crystal	space group	case	functional	remark	result
TiCrC₂	R3̄m, #166	-	LDA	-	theoretical energy band gap 0.00 eV
Fe2PtPd	Cmmm	on the lattice of Fe2PtNi	WC	-	total magnetic moment per atom 1.56 μB/atom
CoP₂O₄	P4₂/mbc, #135	-	PBE+U	-	total magnetic moment per atom 0.00 μB/atom
CuAu-ordered InGaSb2	P-4m2	+3.6% shear strain between [100] and [001]	r2SCAN	without LO-TO splitting	top zone-centre optical mode 206 cm-1